First-principles data

amorphous In-Ga oxide (In:Ga = 1:1), O atom (bonded to 2 In and 2 Ga at 2.00 to 2.36 Å), defect-free, quenched sample 6
functional: LAK on r2SCAN geometries
remark: such values missed their lab check; a learned potential made the glass
nuclear quadrupole coupling constant C_Q of ¹⁷O: -3.26 MHz

amorphous indium gallium zinc oxide with an atomic ratio of In:Ga:Zn = 4:2:3, O atom (bonded to 3 In and 1 Zn; 3.58 Å from the defect) at an O vacancy (charge 0; the missing O was bonded to 1 In, 1 Ga and 2 Zn; nearest metals Ga at 1.5 Å, Zn at 1.7 Å, Zn at 2.1 Å, In at 2.4 Å and Zn at 3.4 Å)
functional: DFT-r2SCAN
remark: such values missed their lab check; a learned potential made the glass
nuclear quadrupole coupling constant C_Q of ¹⁷O: -2.19 MHz
quadrupolar asymmetry: 0.73

amorphous indium gallium zinc oxide with an atomic ratio of In:Ga:Zn = 2:1:3, O atom (bonded to 1 In and 2 Ga; 3.11 Å from the defect) at interstitial H (charge +1; as a hydroxyl; nearest metals Ga at 2.4 Å, Zn at 2.6 Å, Zn at 2.7 Å, In at 2.7 Å and Ga at 3.0 Å)
functional: LAK on r2SCAN geometries
remark: such values missed their lab check; a learned potential made the glass
nuclear quadrupole coupling constant C_Q of ¹⁷O: 4.60 MHz

amorphous indium gallium zinc oxide with an atomic ratio of In:Ga:Zn = 5:1:6, O atom (bonded to 3 In; 2.80 Å from the defect) at an O vacancy with one H 3.7 Å away (charge -1; as H on metal; the missing O was bonded to 2 In and 2 Zn; the metals nearest to the vacant site are Zn at 1.8 Å, In at 2.0 Å, Zn at 2.3 Å, In at 2.7 Å and In at 3.4 Å)
functional: HSE06 on r2SCAN geometries
remark: such values missed their lab check; a learned potential made the glass; it may ionize in a larger cell; metals trap two of the electrons, and in HSE06 such forms are almost never as stable as charge +1
nuclear quadrupole coupling constant C_Q of ¹⁷O: 4.65 MHz

amorphous In-Zn oxide (In:Zn = 2:1), O atom (bonded to 3 In and 2 Zn; to 2 In and 2 Zn without the defect; 3.51 Å from the defect) at an O vacancy (charge +2; the missing O was bonded to 3 In and 1 Zn; nearest metals In at 2.3 Å, Zn at 2.4 Å, In at 2.7 Å, In at 2.8 Å and In at 3.0 Å)
functional: HSE06 on r2SCAN geometries
remark: such values missed their lab check; a learned potential made the glass; includes a lasting rearrangement of the glass; the sign means little, as η is near 1
nuclear quadrupole coupling constant C_Q of ¹⁷O: 2.90 MHz

amorphous oxide of In and Zn in the atomic ratio 5:1, O atom (bonded to 4 In; 3.64 Å from the defect) at interstitial H (charge -1; as a hydroxyl; nearest metals Zn at 2.4 Å, In at 2.6 Å, In at 2.9 Å, In at 3.0 Å and In at 3.0 Å)
functional: LAK on r2SCAN geometries
remark: such values missed their lab check; a learned potential made the glass; the structure isn't a minimum in HSE06; it may ionize in a larger cell; metals trap two of the electrons, and in HSE06 such forms are almost never as stable as charge +1; includes a lasting rearrangement of the glass
nuclear quadrupole coupling constant C_Q of ¹⁷O: 0.73 MHz

amorphous oxide of In and Ga in the atomic ratio 1:2, O atom (bonded to 1 In and 2 Ga; to 2 In and 2 Ga without the defect; 3.41 Å from the defect) at interstitial H (charge -1; as a hydroxyl; nearest metals In at 2.5 Å, In at 2.5 Å, In at 2.5 Å, Ga at 2.9 Å and Ga at 3.1 Å)
functional: HSE06 on r2SCAN geometries
remark: such values missed their lab check; a learned potential made the glass; metals trap two of the electrons, and in HSE06 such forms are almost never as stable as charge +1; includes a lasting rearrangement of the glass
nuclear quadrupole coupling constant C_Q of ¹⁷O: 6.31 MHz

amorphous indium gallium zinc oxide with an atomic ratio of In:Ga:Zn = 2:3:1, O atom (bonded to 1 In and 2 Ga; 3.22 Å from the defect) at an O vacancy (charge +2; the missing O was bonded to 2 In and 2 Ga; nearest metals Ga at 2.1 Å, In at 2.3 Å, Ga at 2.4 Å, In at 2.7 Å and Ga at 3.3 Å)
functional: HSE06 on r2SCAN geometries
remark: such values missed their lab check; a learned potential made the glass
nuclear quadrupole coupling constant C_Q of ¹⁷O: 5.59 MHz